Relaxed structures from a DFT study of As on Se's site in free-standing monolayer 1T-SnSe2

They can include metastable forms and reference structures, such as a clean host or a free molecule. Learned potentials proposed many of the starting structures, and made any amorphous part.

A slab (AsSe71Sn36, charge +1, net moment 2 μB), relaxed in HSE06:
108
Lattice="22.9362 0 0 -11.4681 19.8634 0 0 0 19" pbc="T T F"
Se -0.019 4.461 7.821
Se 3.903 4.452 7.802
Se 7.666 4.41 7.924
Se 19.06 4.436 7.893
Se 5.758 7.747 7.899
Se 9.568 7.727 7.943
Se 17.179 7.74 7.93
Se -1.937 7.756 7.888
Se 1.925 7.757 7.872
Se -3.835 11.056 7.943
Se -0.002 11.06 7.927
Se 3.834 11.059 7.937
Se 1.87 1.056 7.985
Se 5.724 1.089 7.958
Se 9.561 1.1 7.975
Se 13.393 1.101 7.995
Se 17.231 1.093 8.02
Se 11.476 4.409 7.963
Se 15.287 4.408 7.966
Se 13.376 7.725 7.957
Se 7.655 11.045 7.955
Se 11.469 11.036 7.97
Se 15.282 11.039 7.961
Se 9.56 14.344 7.999
Se 13.376 14.336 7.991
Se -5.741 14.355 7.977
Se -1.913 14.362 7.968
Se 1.918 14.365 7.972
Se 5.744 14.365 7.989
Se 11.467 17.628 8.03
Se -7.663 17.65 7.999
Se -3.828 17.659 7.981
Se 0.006 17.664 7.987
Se 3.839 17.666 8.009
Se 7.664 17.671 8.041
Se 21.063 1.075 8.059
Sn 2.004 3.402 9.251
Sn 20.949 3.419 9.401
Sn -0.003 6.666 9.405
Sn 3.839 6.661 9.422
Sn 5.764 3.31 9.469
Sn 9.564 3.311 9.521
Sn 13.374 3.312 9.542
Sn 17.176 3.314 9.537
Sn 7.654 6.625 9.483
Sn 11.468 6.62 9.521
Sn 15.282 6.626 9.516
Sn -3.844 6.668 9.47
Sn -5.738 9.943 9.511
Sn 5.737 9.939 9.496
Sn 9.557 9.925 9.523
Sn 13.379 9.925 9.531
Sn -1.914 9.956 9.482
Sn 1.913 9.956 9.474
Sn -7.635 13.225 9.542
Sn -3.821 13.25 9.527
Sn 7.636 13.225 9.546
Sn 0.001 13.255 9.521
Sn 3.823 13.251 9.53
Sn -1.907 16.557 9.545
Sn -7.636 19.855 9.55
Sn -3.814 19.86 9.538
Sn 11.471 0 9.552
Sn 15.289 -0.001 9.577
Sn 11.469 13.219 9.557
Sn -5.725 16.549 9.551
Sn 9.532 16.498 9.6
Sn 13.407 16.496 9.583
Sn 1.911 16.557 9.556
Sn 5.73 16.551 9.581
Sn 7.643 19.859 9.632
Sn 11.483 19.682 9.663
As -0.055 2.166 10.91
Se 1.891 5.479 10.94
Se 3.745 2.26 11.006
Se 5.699 5.515 11.009
Se -1.899 5.554 11
Se 0.007 8.819 11.019
Se 3.807 8.808 11.034
Se 7.622 2.22 11.08
Se 11.459 2.213 11.106
Se 15.293 2.22 11.122
Se 19.152 2.256 11.101
Se 9.54 5.519 11.072
Se 13.381 5.521 11.091
Se 17.225 5.531 11.062
Se -3.812 8.835 11.055
Se 7.629 8.812 11.063
Se 11.464 8.819 11.088
Se 15.301 8.823 11.082
Se -5.721 12.127 11.094
Se -1.905 12.134 11.076
Se 1.908 12.129 11.074
Se 5.719 12.113 11.091
Se 9.549 12.117 11.105
Se 13.388 12.122 11.106
Se -7.618 15.417 11.126
Se -3.817 15.449 11.107
Se -0.001 15.446 11.106
Se 3.815 15.441 11.121
Se 7.623 15.406 11.144
Se 11.474 15.421 11.137
Se -5.73 18.773 11.11
Se -1.914 18.765 11.11
Se 1.906 18.762 11.127
Se -9.493 18.692 11.166
Se 9.522 18.683 11.198
Se 5.724 18.76 11.16

A slab (AsSe71Sn36, charge +1), relaxed in HSE06:
108
Lattice="22.9362 0 0 -11.4681 19.8634 0 0 0 19" pbc="T T F"
Se -0.167 4.539 7.626
Se 2.043 0.767 7.723
Se 18.872 4.504 7.815
Se 3.851 4.404 7.932
Se -1.932 7.729 7.973
Se 1.935 7.803 7.969
Se 17.125 7.757 8.002
Se -3.832 11.021 8.049
Se 0.009 11.071 8.046
Se 5.748 1.068 8.094
Se 9.547 1.09 8.147
Se 17.228 1.082 8.129
Se 7.619 4.4 8.08
Se 11.405 4.393 8.124
Se 15.195 4.399 8.069
Se 5.69 7.702 8.104
Se 9.507 7.714 8.111
Se 13.314 7.714 8.079
Se 11.427 11.027 8.12
Se 15.253 11.02 8.071
Se 3.838 11.086 8.094
Se 7.631 11.05 8.135
Se -5.723 14.294 8.077
Se -1.9 14.347 8.09
Se 13.346 14.311 8.112
Se 1.935 14.377 8.126
Se -7.62 17.523 8.057
Se -3.806 17.627 8.101
Se 0.015 17.661 8.139
Se 13.373 1.095 8.151
Se 21.204 1.129 8.213
Se 5.764 14.399 8.168
Se 9.562 14.391 8.188
Se 3.854 17.669 8.17
Se 7.707 17.704 8.226
Se 11.468 17.749 8.271
Sn 1.736 3.15 8.626
Sn 20.756 3.463 9.178
Sn 0.036 6.678 9.488
Sn 19.056 6.668 9.496
Sn 5.716 3.294 9.568
Sn 17.098 3.302 9.608
Sn 15.237 6.621 9.61
Sn 3.741 6.669 9.645
Sn 17.182 9.92 9.615
Sn -1.914 9.954 9.589
Sn 1.904 9.969 9.612
Sn -3.815 13.219 9.639
Sn -7.628 19.713 9.56
Sn 15.297 0.001 9.72
Sn 9.507 3.29 9.698
Sn 13.316 3.303 9.692
Sn 7.596 6.608 9.665
Sn 11.418 6.608 9.669
Sn 9.522 9.916 9.688
Sn 13.344 9.914 9.656
Sn 5.713 9.958 9.675
Sn 11.446 13.212 9.712
Sn 15.297 13.188 9.651
Sn 0.004 13.253 9.653
Sn 3.832 13.27 9.697
Sn 7.651 13.266 9.726
Sn 13.405 16.446 9.696
Sn -5.708 16.482 9.654
Sn -1.902 16.535 9.677
Sn 1.921 16.559 9.715
Sn -3.82 19.815 9.688
Sn -0.003 19.848 9.716
Sn 19.164 0.03 9.768
Sn 5.756 16.584 9.761
Sn 9.599 16.584 9.816
Sn 0.224 0.003 9.927
Se -1.857 5.358 10.94
Se 19.157 2.342 11.101
As 1.256 2.427 11.075
Se 17.22 5.526 11.111
Se 1.828 5.622 11.063
Se -3.813 8.763 11.14
Se -0.049 8.819 11.121
Se 7.515 2.187 11.235
Se 15.268 2.233 11.249
Se 5.619 5.43 11.164
Se 9.492 5.498 11.237
Se 13.356 5.519 11.222
Se 7.591 8.793 11.239
Se 11.438 8.802 11.234
Se 15.28 8.8 11.186
Se 3.798 8.864 11.203
Se -5.715 12.072 11.203
Se -1.92 12.121 11.195
Se 1.895 12.135 11.219
Se 13.381 12.096 11.233
Se -7.596 15.337 11.229
Se -3.814 15.411 11.226
Se -0.003 15.438 11.248
Se -5.736 18.708 11.202
Se 3.574 1.924 11.291
Se 11.413 2.202 11.273
Se 9.535 12.105 11.274
Se 5.73 12.157 11.263
Se 11.499 15.392 11.307
Se 3.826 15.46 11.288
Se 7.665 15.478 11.325
Se -9.361 18.526 11.302
Se -1.917 18.74 11.263
Se 1.916 18.766 11.283
Se 5.756 18.808 11.308
Se 9.621 18.858 11.374

A slab (AsSe71Sn36, charge +1), relaxed in HSE06:
108
Lattice="22.9362 0 0 -11.4681 19.8634 0 0 0 19" pbc="T T F"
Se -0.164 4.546 7.637
Se 2.044 0.779 7.714
Se 18.884 4.509 7.818
Se 3.855 4.412 7.929
Se -1.922 7.735 7.979
Se 1.941 7.808 7.974
Se 17.137 7.759 8.001
Se -3.822 11.022 8.042
Se 0.018 11.072 8.045
Se -7.615 17.53 8.03
Se 5.753 1.076 8.071
Se 9.556 1.098 8.123
Se 13.385 1.101 8.134
Se 17.24 1.089 8.121
Se 7.624 4.408 8.068
Se 11.415 4.4 8.11
Se 15.206 4.406 8.061
Se 5.695 7.708 8.103
Se 9.513 7.719 8.103
Se 13.324 7.719 8.071
Se 11.434 11.03 8.108
Se 15.263 11.021 8.059
Se 3.844 11.089 8.093
Se 7.637 11.053 8.128
Se -5.715 14.295 8.055
Se -1.89 14.347 8.074
Se 13.352 14.313 8.091
Se 1.944 14.378 8.115
Se -3.797 17.63 8.073
Se 0.026 17.664 8.118
Se 21.213 1.137 8.209
Se 5.772 14.402 8.158
Se 9.567 14.394 8.175
Se 3.865 17.673 8.155
Se 7.715 17.71 8.214
Se 11.472 17.754 8.254
Sn 1.744 3.16 8.636
Sn 20.762 3.468 9.188
Sn 0.043 6.687 9.496
Sn 19.066 6.673 9.502
Sn -7.618 19.715 9.536
Sn 5.724 3.298 9.554
Sn 17.106 3.307 9.603
Sn 15.245 6.626 9.605
Sn 3.749 6.675 9.648
Sn 13.352 9.918 9.645
Sn 17.19 9.925 9.609
Sn -1.906 9.96 9.59
Sn 1.912 9.975 9.615
Sn -3.807 13.225 9.624
Sn 15.305 13.192 9.632
Sn 0.012 13.258 9.644
Sn -5.701 16.486 9.625
Sn 15.305 0.005 9.705
Sn 9.516 3.294 9.68
Sn 13.324 3.308 9.677
Sn 7.602 6.614 9.659
Sn 11.425 6.613 9.659
Sn 9.529 9.921 9.68
Sn 5.721 9.963 9.673
Sn 11.453 13.217 9.696
Sn 3.84 13.275 9.69
Sn 7.659 13.27 9.716
Sn -1.894 16.54 9.653
Sn 13.411 16.451 9.67
Sn 1.93 16.564 9.698
Sn 5.765 16.588 9.749
Sn -3.812 19.819 9.659
Sn 0.005 19.853 9.693
Sn 19.174 0.033 9.761
Sn 9.606 16.588 9.802
Sn 0.235 0.009 9.914
Se -1.85 5.365 10.948
Se 19.163 2.343 11.101
As 1.268 2.421 11.08
Se 17.225 5.529 11.11
Se 1.835 5.628 11.066
Se -3.807 8.771 11.141
Se -0.041 8.829 11.126
Se 7.524 2.186 11.214
Se 15.273 2.235 11.237
Se 5.628 5.433 11.158
Se 9.5 5.499 11.226
Se 13.362 5.522 11.212
Se 7.601 8.798 11.235
Se 11.446 8.807 11.224
Se 15.287 8.806 11.179
Se 3.807 8.87 11.205
Se -5.709 12.082 11.189
Se -1.915 12.132 11.188
Se 1.903 12.145 11.215
Se 13.389 12.103 11.217
Se -7.588 15.346 11.204
Se -3.808 15.419 11.203
Se 0.003 15.447 11.231
Se -5.727 18.709 11.175
Se -1.911 18.744 11.237
Se 3.588 1.92 11.278
Se 11.42 2.204 11.254
Se 9.544 12.11 11.263
Se 5.739 12.164 11.257
Se 11.509 15.397 11.289
Se 3.833 15.468 11.276
Se 7.674 15.483 11.314
Se -9.351 18.527 11.28
Se 1.921 18.771 11.264
Se 5.763 18.812 11.297
Se 9.632 18.86 11.363

A slab (AsSe71Sn36, net moment 1 μB), relaxed in HSE06:
108
Lattice="22.9362 0 0 -11.4681 19.8634 0 0 0 19" pbc="T T F"
Se 20.976 1.061 7.824
Se 17.172 1.103 7.937
Se 19.118 4.417 7.947
Se 0.037 4.458 7.918
Se 7.632 17.628 7.937
Se 1.942 1.113 7.968
Se 5.731 1.113 8.031
Se 9.544 1.104 8.014
Se 13.362 1.105 7.985
Se 7.633 4.415 8.026
Se 11.466 4.416 8.003
Se 15.293 4.419 7.983
Se -1.908 7.727 8.009
Se 1.925 7.73 8.006
Se 5.735 7.716 8.017
Se 9.56 7.724 8.01
Se 13.387 7.727 8.007
Se 17.214 7.721 8.009
Se -3.825 11.036 8.029
Se -0.005 11.035 8.01
Se 3.82 11.032 7.998
Se 7.649 11.03 7.996
Se 11.476 11.038 8.007
Se 15.298 11.039 8.024
Se -1.924 14.345 8.02
Se 1.898 14.34 7.995
Se 5.726 14.333 7.977
Se 9.563 14.341 7.984
Se -5.739 14.352 8.037
Se 13.383 14.359 8.019
Se 3.802 17.647 7.965
Se -7.649 17.668 8.035
Se -3.835 17.66 8.027
Se -0.018 17.654 8.002
Se 11.472 17.659 7.975
Se 3.795 4.399 8.064
Sn 22.893 0.034 9.448
Sn -1.874 3.263 9.386
Sn 17.211 3.295 9.519
Sn 7.642 13.244 9.546
Sn 5.723 16.549 9.52
Sn 1.903 16.55 9.549
Sn 9.543 16.555 9.529
Sn 3.814 19.856 9.523
Sn 7.632 19.854 9.462
Sn 3.804 0.026 9.594
Sn 7.635 0.004 9.591
Sn 11.46 -0.001 9.563
Sn 1.882 3.32 9.624
Sn 5.733 3.311 9.61
Sn 9.559 3.311 9.574
Sn 13.384 3.307 9.552
Sn -3.803 6.604 9.557
Sn 0.015 6.607 9.554
Sn 3.826 6.63 9.595
Sn 7.649 6.623 9.582
Sn 11.474 6.622 9.568
Sn 15.301 6.616 9.562
Sn -5.728 9.925 9.585
Sn -1.906 9.928 9.582
Sn 1.911 9.93 9.57
Sn 5.735 9.936 9.563
Sn 9.561 9.934 9.565
Sn 13.384 9.932 9.574
Sn -7.648 13.248 9.59
Sn -3.825 13.244 9.594
Sn -0.004 13.241 9.572
Sn 3.818 13.24 9.551
Sn 11.468 13.248 9.566
Sn -9.564 16.573 9.581
Sn -5.742 16.564 9.601
Sn -1.919 16.555 9.58
Se 19.153 2.181 11.03
Se 9.528 18.774 11.05
Se 11.484 2.207 11.125
Se 15.31 2.197 11.095
Se -1.869 5.439 11.089
Se 9.571 5.52 11.136
Se 13.394 5.51 11.121
Se 17.226 5.489 11.103
Se -3.811 8.799 11.141
Se -0.002 8.819 11.128
Se 7.652 8.84 11.131
Se 11.473 8.829 11.131
Se 15.297 8.817 11.135
Se 3.836 8.854 11.136
Se -1.91 12.137 11.145
Se 1.913 12.141 11.126
Se 9.554 12.148 11.12
Se 13.375 12.141 11.139
Se 5.738 12.151 11.116
Se 0.002 15.451 11.129
Se 3.824 15.453 11.102
Se 7.637 15.458 11.094
Se 11.45 15.468 11.116
Se -9.6 18.809 11.126
Se -1.91 18.762 11.139
Se 1.915 18.76 11.107
Se 5.737 18.763 11.063
As 0.012 2.202 11.154
Se 3.858 2.202 11.176
Se 7.668 2.212 11.152
Se 5.745 5.531 11.156
Se 1.921 5.579 11.159
Se -5.735 12.133 11.153
Se -7.662 15.46 11.156
Se -3.825 15.451 11.153
Se -5.746 18.766 11.154

A slab (AsSe71Sn36, net moment 1 μB), relaxed in HSE06:
108
Lattice="22.9362 0 0 -11.4681 19.8634 0 0 0 19" pbc="T T F"
Se 0.159 4.546 7.624
Se 20.87 0.786 7.69
Se 4.065 4.51 7.818
Se 19.071 4.443 7.919
Se 1.914 7.741 7.985
Se -1.948 7.787 7.987
Se 5.805 7.759 8.018
Se 5.705 1.091 8.13
Se 17.166 1.051 8.088
Se 7.727 4.41 8.084
Se 11.523 4.401 8.147
Se 15.297 4.406 8.118
Se 9.606 7.726 8.104
Se 13.416 7.712 8.137
Se 17.217 7.718 8.121
Se 3.814 11.029 8.068
Se 7.674 11.029 8.092
Se 11.491 11.039 8.142
Se -3.858 11.087 8.113
Se -0.019 11.069 8.067
Se 1.886 14.34 8.106
Se 5.705 14.303 8.09
Se 9.583 14.315 8.126
Se -1.949 14.376 8.14
Se 7.604 17.528 8.053
Se 3.793 17.635 8.11
Se -0.04 17.668 8.148
Se 1.768 1.118 8.177
Se 9.555 1.095 8.161
Se 13.365 1.101 8.158
Se 15.297 11.058 8.152
Se -5.771 14.392 8.177
Se 13.357 14.402 8.201
Se -7.719 17.704 8.221
Se -3.858 17.669 8.175
Se 11.464 17.769 8.28
Sn -1.769 3.16 8.583
Sn 2.172 3.455 9.163
Sn -0.047 6.675 9.5
Sn 3.865 6.67 9.505
Sn 7.613 19.728 9.536
Sn 5.825 3.308 9.615
Sn 17.217 3.293 9.619
Sn 7.687 6.628 9.63
Sn 5.74 9.927 9.635
Sn -1.922 9.961 9.634
Sn 1.899 9.954 9.605
Sn 7.631 0.007 9.724
Sn 9.605 3.31 9.71
Sn 13.415 3.295 9.724
Sn 11.506 6.615 9.698
Sn 15.327 6.612 9.693
Sn -3.767 6.653 9.657
Sn 9.579 9.923 9.679
Sn 13.4 9.924 9.711
Sn -5.729 9.954 9.692
Sn 3.801 13.227 9.656
Sn 7.626 13.203 9.666
Sn 11.476 13.228 9.729
Sn -3.846 13.269 9.711
Sn -0.02 13.253 9.67
Sn 15.272 13.27 9.738
Sn 1.889 16.544 9.687
Sn 5.694 16.498 9.66
Sn 9.521 16.473 9.703
Sn -1.934 16.564 9.723
Sn 3.807 19.831 9.695
Sn -0.007 19.856 9.727
Sn 3.764 0.036 9.753
Sn -5.769 16.589 9.763
Sn 13.327 16.598 9.82
Sn 22.717 0.033 9.94
Se 1.845 5.363 10.938
Se 3.762 2.347 11.098
As -1.303 2.516 11.056
Se 5.706 5.528 11.123
Se -1.833 5.599 11.078
Se 0.044 8.806 11.141
Se 9.558 5.534 11.245
Se 17.286 5.489 11.206
Se 3.792 8.765 11.154
Se 7.644 8.808 11.207
Se -3.817 8.851 11.221
Se -1.913 12.143 11.237
Se 1.906 12.121 11.211
Se 5.698 12.088 11.22
Se 3.809 15.416 11.237
Se 7.58 15.358 11.236
Se 5.731 18.721 11.201
Se 19.341 1.943 11.286
Se 7.639 2.239 11.261
Se 11.505 2.205 11.291
Se 15.355 2.182 11.268
Se 13.426 5.506 11.267
Se 11.472 8.816 11.26
Se 15.329 8.803 11.261
Se 9.543 12.109 11.251
Se 13.38 12.128 11.292
Se -5.74 12.156 11.277
Se -0.017 15.44 11.26
Se 11.428 15.411 11.317
Se -7.681 15.483 11.331
Se -3.836 15.463 11.296
Se 9.326 18.562 11.304
Se -5.771 18.823 11.307
Se -1.927 18.769 11.291
Se 1.902 18.751 11.272
Se -9.602 18.857 11.376

A slab (AsSe71Sn36, charge -1), relaxed in HSE06:
108
Lattice="22.9362 0 0 -11.4681 19.8634 0 0 0 19" pbc="T T F"
Se 1.96 1.075 7.89
Se 5.747 1.104 7.942
Se 9.558 1.103 7.932
Se 13.378 1.103 7.932
Se 17.19 1.104 7.942
Se 20.976 1.075 7.889
Se 11.468 4.413 7.938
Se 0 4.47 7.888
Se -1.918 7.736 7.942
Se 1.918 7.735 7.941
Se 9.552 7.722 7.941
Se 13.385 7.722 7.942
Se -3.823 11.037 7.932
Se 0 11.039 7.925
Se 3.823 11.037 7.93
Se 7.645 11.036 7.938
Se 11.468 11.041 7.942
Se 15.292 11.036 7.938
Se -5.732 14.345 7.933
Se -1.912 14.346 7.922
Se 1.911 14.346 7.921
Se 5.733 14.345 7.931
Se -7.639 17.645 7.943
Se 7.64 17.645 7.942
Se -3.819 17.654 7.926
Se 0 17.657 7.922
Se 3.819 17.655 7.925
Se 3.785 4.392 7.994
Se 7.63 4.412 7.951
Se 15.306 4.412 7.952
Se 19.151 4.393 7.993
Se 5.724 7.712 7.951
Se 17.212 7.713 7.952
Se 9.563 14.361 7.952
Se 13.374 14.361 7.953
Se 11.468 17.7 7.995
Sn 3.802 0.012 9.499
Sn 7.639 0.001 9.495
Sn 11.468 0.001 9.488
Sn 15.297 0.001 9.495
Sn 19.134 0.012 9.498
Sn 0 0.074 9.527
Sn -1.848 3.274 9.526
Sn 1.847 3.274 9.527
Sn 5.716 3.296 9.529
Sn 9.552 3.307 9.498
Sn 13.384 3.307 9.498
Sn 17.22 3.296 9.529
Sn -3.801 6.613 9.529
Sn 0 6.598 9.497
Sn 3.801 6.613 9.529
Sn 7.635 6.615 9.509
Sn 11.468 6.62 9.497
Sn 15.301 6.615 9.51
Sn -5.728 9.93 9.499
Sn -1.908 9.926 9.495
Sn 1.908 9.926 9.494
Sn 5.728 9.93 9.497
Sn 9.556 9.932 9.498
Sn 13.38 9.932 9.498
Sn -7.644 13.249 9.499
Sn -3.824 13.242 9.489
Sn 0 13.24 9.481
Sn 3.824 13.242 9.487
Sn 7.644 13.249 9.498
Sn 11.468 13.254 9.51
Sn -9.553 16.576 9.53
Sn -5.738 16.558 9.496
Sn -1.913 16.554 9.482
Sn 1.913 16.554 9.481
Sn 5.738 16.558 9.494
Sn 9.553 16.576 9.53
Se -1.911 12.144 11.048
Se 1.911 12.144 11.046
Se -3.817 15.447 11.048
Se 0 15.449 11.041
Se 3.818 15.447 11.047
Se -1.907 18.757 11.048
Se 1.907 18.757 11.047
As -0.001 2.208 11.112
Se 3.863 2.183 11.089
Se 7.667 2.206 11.066
Se 11.468 2.206 11.055
Se 15.27 2.206 11.067
Se 19.073 2.183 11.088
Se 5.738 5.52 11.079
Se 9.561 5.518 11.06
Se 13.375 5.518 11.061
Se 17.198 5.52 11.08
Se -1.91 5.565 11.087
Se 1.911 5.565 11.088
Se -3.832 8.847 11.067
Se 0 8.838 11.051
Se 3.832 8.847 11.065
Se 7.648 8.832 11.06
Se 11.468 8.828 11.059
Se 15.288 8.832 11.061
Se -5.733 12.139 11.056
Se 5.733 12.139 11.054
Se 9.554 12.135 11.061
Se 13.381 12.134 11.061
Se -7.634 15.431 11.067
Se 7.634 15.431 11.066
Se 11.468 15.444 11.08
Se -9.516 18.737 11.09
Se 9.515 18.737 11.089
Se -5.725 18.755 11.052
Se 5.725 18.755 11.051

A slab (AsSe71Sn36, charge +2, net moment 1 μB), relaxed in rev-vdW-DF2:
108
Lattice="23.0873 0 0 -11.5437 19.9942 0 0 0 19" pbc="T T F"
Se -0.036 4.38 7.547
Se 3.947 4.485 7.459
Se 7.845 4.504 7.505
Se 19.072 4.535 7.503
Se 1.953 1.058 7.633
Se 21.129 1.144 7.647
Se -1.966 7.804 7.609
Se 1.927 7.802 7.579
Se 5.798 7.815 7.614
Se 9.649 7.818 7.638
Se 17.279 7.83 7.64
Se 5.692 1.098 7.739
Se 9.616 1.116 7.697
Se 13.475 1.115 7.728
Se 17.304 1.114 7.724
Se 11.574 4.455 7.665
Se 15.356 4.454 7.665
Se 13.457 7.806 7.657
Se -3.853 11.13 7.692
Se -0.014 11.132 7.679
Se 3.852 11.126 7.686
Se 7.695 11.145 7.7
Se 11.535 11.126 7.683
Se 15.38 11.135 7.681
Se 13.46 14.421 7.676
Se -5.775 14.457 7.726
Se -1.924 14.458 7.722
Se 1.922 14.457 7.729
Se 5.774 14.459 7.744
Se 9.609 14.49 7.74
Se -7.671 17.74 7.734
Se -3.853 17.781 7.724
Se 0.011 17.777 7.731
Se 3.855 17.782 7.752
Se 7.711 17.779 7.769
Se 11.57 17.832 7.776
Sn 2.053 3.45 8.882
Sn 6.011 3.434 8.992
Sn 20.903 3.482 8.992
Sn 22.982 0.057 9.147
Sn -0.02 6.718 9.162
Sn 3.856 6.736 9.164
Sn 7.732 6.715 9.198
Sn 19.184 6.741 9.208
Sn 9.693 3.343 9.261
Sn 13.465 3.349 9.311
Sn 17.235 3.351 9.262
Sn 11.554 6.692 9.258
Sn 15.368 6.696 9.26
Sn -5.787 10.028 9.288
Sn -1.931 10.028 9.272
Sn 1.914 10.023 9.261
Sn 5.771 10.028 9.28
Sn 9.617 10.012 9.288
Sn 13.462 10.013 9.281
Sn -7.689 13.318 9.302
Sn -3.84 13.338 9.324
Sn -0.002 13.343 9.32
Sn 3.839 13.34 9.33
Sn 7.681 13.337 9.339
Sn 11.52 13.309 9.309
Sn 13.459 16.545 9.28
Sn -5.735 16.649 9.345
Sn -1.908 16.668 9.336
Sn 1.922 16.664 9.348
Sn -3.804 19.988 9.322
Sn 0.014 19.992 9.329
Sn 9.581 16.645 9.402
Sn 5.752 16.661 9.373
Sn -7.687 19.883 9.353
Sn 3.825 19.991 9.351
Sn 7.634 19.982 9.369
Se -1.91 5.499 10.744
Se 1.888 5.476 10.676
Se 5.694 5.461 10.732
Se 7.652 2.293 10.82
Se 19.316 2.301 10.832
Se 9.593 5.568 10.83
Se 17.337 5.566 10.833
Se 3.837 8.842 10.848
Se -0.01 8.853 10.84
Se 11.532 2.246 10.919
Se 15.407 2.248 10.927
Se 13.456 5.585 10.884
Se 7.661 8.847 10.868
Se -3.833 8.872 10.871
Se 11.541 8.891 10.88
Se 15.383 8.896 10.882
Se -5.783 12.23 10.921
Se -1.918 12.208 10.915
Se 1.913 12.201 10.911
Se 5.759 12.199 10.926
Se 9.602 12.206 10.923
Se 13.472 12.226 10.898
Se 11.536 15.525 10.932
Se -7.688 15.571 10.937
Se -3.844 15.564 10.948
Se 0 15.55 10.942
Se -5.704 18.928 10.943
Se -1.913 18.912 10.939
Se 9.61 18.905 10.939
Se 3.046 2.057 11.046
Se 3.831 15.549 10.959
Se 7.679 15.539 10.98
Se 1.92 18.892 10.953
Se 5.745 18.912 10.978
Se -9.349 18.62 11.299
As 1.031 0.726 11.541

A slab (AsSe71Sn36, charge +1), relaxed in r2SCAN+rVV10:
108
Lattice="22.8928 0 0 -11.4464 19.8258 0 0 0 19" pbc="T T F"
Se 0.126 4.498 7.636
Se 20.784 0.828 7.726
Se 4.037 4.509 7.759
Se 1.966 1.096 7.933
Se 18.932 4.468 7.867
Se 1.93 7.723 7.945
Se 5.753 1.064 8.018
Se 7.711 4.402 7.998
Se 15.244 4.383 8.029
Se -1.928 7.708 7.992
Se 9.564 7.728 8.035
Se 13.345 7.723 8.029
Se 17.143 7.73 7.993
Se 5.788 7.765 7.976
Se -3.814 11.014 8.046
Se 9.567 1.082 8.073
Se 13.359 1.072 8.106
Se 17.147 1.062 8.114
Se 11.473 4.392 8.054
Se -0.001 10.999 8.054
Se 3.824 11.013 8.068
Se 7.648 11.042 8.083
Se 11.446 11.043 8.087
Se 15.248 11.039 8.056
Se -5.726 14.32 8.081
Se -1.9 14.301 8.088
Se 1.912 14.298 8.113
Se 5.711 14.3 8.128
Se 13.326 14.363 8.137
Se 7.608 17.531 8.118
Se -7.652 17.595 8.09
Se -3.807 17.589 8.073
Se 0.011 17.599 8.106
Se 3.814 17.585 8.134
Se 9.553 14.346 8.151
Se 11.439 17.744 8.28
Sn 21.033 3.174 8.547
Sn 2.204 3.35 9.117
Sn 5.824 3.275 9.535
Sn 0.017 6.623 9.464
Sn 3.882 6.632 9.465
Sn 19.025 6.636 9.549
Sn 9.573 3.291 9.633
Sn 17.11 3.287 9.607
Sn 7.665 6.61 9.58
Sn 11.451 6.607 9.621
Sn 15.232 6.614 9.583
Sn -1.912 9.922 9.617
Sn 1.918 9.911 9.611
Sn 5.742 9.913 9.631
Sn 9.552 9.918 9.65
Sn 13.35 9.924 9.634
Sn 17.155 9.931 9.607
Sn 7.619 19.723 9.634
Sn -7.631 19.806 9.613
Sn -3.798 19.803 9.633
Sn 13.347 3.287 9.654
Sn -7.637 13.23 9.664
Sn -3.821 13.218 9.652
Sn 0 13.205 9.67
Sn 3.816 13.198 9.693
Sn 7.631 13.205 9.704
Sn 11.45 13.227 9.716
Sn -5.724 16.522 9.664
Sn -1.908 16.506 9.67
Sn 1.901 16.499 9.702
Sn 5.708 16.482 9.728
Sn -0.001 19.802 9.679
Sn 3.79 19.792 9.71
Sn -9.543 16.545 9.757
Sn 9.536 16.507 9.766
Sn -0.024 0.077 9.933
Se 1.807 5.259 10.909
Se 3.773 2.289 11.036
Se 5.693 5.484 11.088
Se 17.174 5.501 11.131
Se 0.009 8.72 11.146
Se 7.635 2.217 11.195
Se 11.452 2.2 11.243
As -1.685 3.188 11.158
Se 9.534 5.504 11.191
Se 13.365 5.509 11.197
Se -1.938 5.612 11.242
Se 3.79 8.708 11.154
Se -3.808 8.777 11.169
Se 7.628 8.776 11.196
Se 11.458 8.794 11.211
Se 15.277 8.791 11.182
Se -5.71 12.087 11.221
Se -1.909 12.078 11.227
Se 1.898 12.059 11.241
Se -3.815 15.408 11.242
Se -1.911 18.716 11.243
Se -5.71 18.752 11.21
Se 15.275 2.222 11.254
Se 19.01 2.212 11.337
Se 5.702 12.049 11.261
Se 9.542 12.082 11.268
Se 13.371 12.092 11.25
Se -7.605 15.402 11.264
Se -0.011 15.393 11.262
Se 3.797 15.39 11.293
Se 7.605 15.363 11.305
Se 11.449 15.411 11.332
Se -9.386 18.713 11.34
Se 1.885 18.708 11.282
Se 5.712 18.74 11.275
Se 9.339 18.641 11.364
